Within HSE06, the Zn-Zr pair (ZnIn–ZrIn) in bixbyite diindium trioxide in Ia-3, cubic (charge +1, spin 1/2, on the In site with 6 O at a mean 2.19 Å and the In site with 6 O at a mean 2.19 Å, about C1 symmetry, nucleus: O with 4 In at 2.15 to 2.27 Å, 2.66 Å from the atom with the most spin) is found to have an isotropic ¹⁷O hyperfine constant A_iso of -12.5 MHz, an electron–nuclear dipolar coupling constant T for ¹⁷O (A∥ = A_iso + 2T) of -14.5 MHz, a C_Q(¹⁷O) of -1.19 MHz, an electric field gradient asymmetry parameter of 0.51, a Voronoi spin population of the atom of 0.081 electrons and a net s-electron spin within the atom's projector augmented-wave sphere of 0.002 electrons.

Ni on the Zr site (NiZr) in monoclinic zirconium(IV) oxide in P2_1/c, monoclinic (charge -2, spin 1, about C1 symmetry, nucleus: O with 2 Zr at 2.00 to 2.03 Å and 1 Ni at 2.04 Å, 2.04 Å from the atom with the most spin) was studied in r2SCAN on HSE06 geometries (remark: in a test radical the isotropic part was over 25% off the all-electron value), where its isotropic ¹⁷O hyperfine constant A_iso equals -21.8 MHz and its electron–nuclear dipolar coupling constant T for ¹⁷O (A∥ = A_iso + 2T) equals -6.32 MHz.

The C-vacancy pair (CAl–VAl) in sapphire (aluminum(III) oxide) (charge +2, spin 2, about C1 symmetry, nucleus: O with 3 Al at 1.87 to 1.94 Å, 9.35 Å from the atom with the most spin, mean of 2 alike) was studied in PBEsol on HSE06 geometries (remark: the ground state is unsure), where its isotropic ¹⁷O hyperfine constant A_iso equals -6.10 MHz, its electron–nuclear dipolar coupling constant T for ¹⁷O (A∥ = A_iso + 2T) equals -22.0 MHz, its C_Q(¹⁷O) equals -8.47 MHz and its Voronoi spin population of the atom equals 0.574 electrons.

Within PBEsol on HSE06 geometries, the Hf-Cu pair (Hf_{Si}–Cu_{i}) in quartz (silicon(IV) oxide) in P3_221, trigonal (charge +2, spin 1/2, about C1 symmetry, nucleus: O with 1 Si at 1.67 Å, 1 Cu at 1.89 Å and 1 Hf at 2.02 Å, 1.89 Å from the atom with the most spin) is found to have an isotropic ¹⁷O hyperfine constant A_iso of -23.7 MHz, an electron–nuclear dipolar coupling constant T for ¹⁷O (A∥ = A_iso + 2T) of -15.9 MHz, a C_Q(¹⁷O) of 4.54 MHz and a Voronoi spin population of the atom of 0.093 electrons.

Within r2SCAN on HSE06 geometries, Cr on the Si site (CrSi) in sinoite (disilicon dinitride oxide) (charge 0, spin 1, about C1 symmetry, nucleus: O with 1 Si at 1.63 Å and 1 Cr at 1.73 Å, 1.73 Å from the atom with the most spin) (remark: in a test radical the isotropic part was over 25% off the all-electron value) is found to have an isotropic ¹⁷O hyperfine constant A_iso of 1.69 MHz and an electron–nuclear dipolar coupling constant T for ¹⁷O (A∥ = A_iso + 2T) of 2.16 MHz.

Within DD-PBE0 on HSE06 geometries, W on the Ge site (WGe) in tetragonal germanium(IV) oxide (charge +1, spin 1/2, about D2h symmetry, nucleus: O with 1 W at 1.92 Å and 2 Ge at 1.92 Å, 1.92 Å from the atom with the most spin, mean of 2 alike) is found to have an isotropic ¹⁷O hyperfine constant A_iso of 2.22 MHz, an electron–nuclear dipolar coupling constant T for ¹⁷O (A∥ = A_iso + 2T) of 1.19 MHz, a C_Q(¹⁷O) of 4.83 MHz and a Voronoi spin population of the atom of -0.001 electrons.

N on O's site next to Ti on Mg's site in MgO in Fm-3m (charge 0, spin 1/2, about C4v symmetry, nucleus: O with 6 Mg at 2.09 to 2.10 Å, 4.71 Å from the atom with the most spin, mean of 8 alike) was studied in DD-PBE0 on HSE06 geometries, where its isotropic ¹⁷O hyperfine constant A_iso equals -0.40 MHz, its electron–nuclear dipolar coupling constant T for ¹⁷O (A∥ = A_iso + 2T) equals -0.16 MHz, its C_Q(¹⁷O) equals 0.05 MHz and its Voronoi spin population of the atom equals 0.000 electrons.

Within r2SCAN on HSE06 geometries, Fe on Ga's site next to Ge on Ga's site in β-Ga2O3 in C2/m (charge +1, spin 5/2, on the Ga site with 4 O at a mean 1.84 Å and the Ga site with 6 O at a mean 2.00 Å, about C1 symmetry, nucleus: O with 2 Ga at 1.84 Å and 1 Fe at 1.96 Å, 1.96 Å from the atom with the most spin) (remark: in a test radical the isotropic part was over 25% off the all-electron value) is found to have an isotropic ¹⁷O hyperfine constant A_iso of -17.9 MHz and an electron–nuclear dipolar coupling constant T for ¹⁷O (A∥ = A_iso + 2T) of -1.90 MHz.

Br on O's site in monoclinic HfO2 in P21/c (charge +2, spin 1/2, on the O site with 3 Hf at a mean 2.08 Å, about C1 symmetry, nucleus: O with 4 Hf at 2.17 to 2.28 Å, 4.89 Å from the atom with the most spin) was studied in DD-PBE0 on HSE06 geometries (remark: this charge is never the stable one), where its isotropic ¹⁷O hyperfine constant A_iso equals -7.05 MHz, its electron–nuclear dipolar coupling constant T for ¹⁷O (A∥ = A_iso + 2T) equals -4.39 MHz, its C_Q(¹⁷O) equals -0.67 MHz and its Voronoi spin population of the atom equals 0.027 electrons.

Cr on the Ti site (CrTi) in tetragonal strontium titanium trioxide (charge 0, spin 1, about C1 symmetry, nucleus: O with 1 Cr at 1.80 Å, 1 Ti at 2.14 Å and 4 Sr at 2.71 to 2.80 Å, 1.8 Å from the atom with the most spin) was studied in HSE06 (remark: some of the distortion may be the host's own), where its isotropic ¹⁷O hyperfine constant A_iso equals 2.88 MHz, its electron–nuclear dipolar coupling constant T for ¹⁷O (A∥ = A_iso + 2T) equals -7.11 MHz, its C_Q(¹⁷O) equals 3.41 MHz, its electric field gradient asymmetry parameter equals 0.74, its Voronoi spin population of the atom equals -0.015 electrons and its net s-electron spin within the atom's projector augmented-wave sphere equals -0.001 electrons.

Within r2SCAN on HSE06 geometries, the S-vacancy pair (SO–VZn) in wurtzite zinc monoxide (charge +1, spin 1/2, about C1 symmetry, nucleus: O with 3 Zn at 1.94 to 1.96 Å, 2.44 Å from the atom with the most spin) (remark: in a test radical the isotropic part was over 25% off the all-electron value) is found to have an isotropic ¹⁷O hyperfine constant A_iso of -109 MHz and an electron–nuclear dipolar coupling constant T for ¹⁷O (A∥ = A_iso + 2T) of -43.6 MHz.

Hg on the Ti site (HgTi) in rutile titanium(IV) oxide (charge -1, spin 1/2, about Ci symmetry, nucleus: O with 2 Ti at 1.89 to 1.90 Å and 1 Hg at 2.11 Å, 2.11 Å from the atom with the most spin, mean of 2 alike) was studied in HSE06 (remark: this charge is never the stable one), where its isotropic ¹⁷O hyperfine constant A_iso equals -43.3 MHz, its electron–nuclear dipolar coupling constant T for ¹⁷O (A∥ = A_iso + 2T) equals -13.8 MHz, its C_Q(¹⁷O) equals -4.65 MHz, its electric field gradient asymmetry parameter equals 0.42, its Voronoi spin population of the atom equals 0.085 electrons and its net s-electron spin within the atom's projector augmented-wave sphere equals 0.006 electrons.

The Sc-vacancy pair (ScHf–VO) in ordered Hf0.5Zr0.5O2 in Pc, monoclinic (polar orthorhombic phase, Hf and Zr in alternate (001) planes, charge +2, spin 1/2, on the O site with 2 Hf and 1 Zr at a mean 2.11 Å, about C1 symmetry, nucleus: O with 2 Zr at 2.02 to 2.30 Å and 1 Hf at 2.11 Å, 2.54 Å from the atom with the most spin) was studied in DD-PBE0 on HSE06 geometries, where its isotropic ¹⁷O hyperfine constant A_iso equals -15.5 MHz, its electron–nuclear dipolar coupling constant T for ¹⁷O (A∥ = A_iso + 2T) equals -20.1 MHz and its Voronoi spin population of the atom equals 0.118 electrons.

Within HSE06, an oxygen divacancy (VO–VO) in zircon (ZrSiO4) (charge -1, spin 1/2, about C2 symmetry, nucleus: O with 1 Si at 1.68 Å and 2 Zr at 2.16 to 2.21 Å, 4.41 Å from the atom with the most spin, mean of 2 alike) (remark: this charge is never the stable one) is found to have an isotropic ¹⁷O hyperfine constant A_iso of 2.67 MHz, an electron–nuclear dipolar coupling constant T for ¹⁷O (A∥ = A_iso + 2T) of 0.38 MHz, a C_Q(¹⁷O) of -2.58 MHz, an electric field gradient asymmetry parameter of 0.84, a Voronoi spin population of the atom of -0.002 electrons and a l = 1 component of the spin population in the atom's PAW sphere of -0.001 electrons.

Within r2SCAN on HSE06 geometries, the Al-vacancy pair (AlY–VO) in cubic yttrium sesquioxide (charge +1, spin 1/2, on the Y site with 6 O at a mean 2.28 Å, about C1 symmetry, nucleus: O with 1 Al at 1.88 Å and 3 Y at 2.39 to 2.55 Å, 4.38 Å from the atom with the most spin) (remark: in a test radical the isotropic part was over 25% off the all-electron value) is found to have an isotropic ¹⁷O hyperfine constant A_iso of -13.1 MHz and an electron–nuclear dipolar coupling constant T for ¹⁷O (A∥ = A_iso + 2T) of -2.07 MHz.

The Li-F pair (Li_{Zn}–F_{i}) in monoclinic indium gallium zinc oxide (InGaZnO4) in P2/m, monoclinic (Ga and Zn ordered in rows, charge +1, spin 3/2, about C1 symmetry, nucleus: O with 2 Ga at 1.83 to 2.05 Å and 1 Zn at 2.21 Å, with the most spin) was studied in r2SCAN on HSE06 geometries (remark: in a test radical the isotropic part was over 25% off the all-electron value), where its isotropic ¹⁷O hyperfine constant A_iso equals -26.4 MHz and its electron–nuclear dipolar coupling constant T for ¹⁷O (A∥ = A_iso + 2T) equals -29.9 MHz.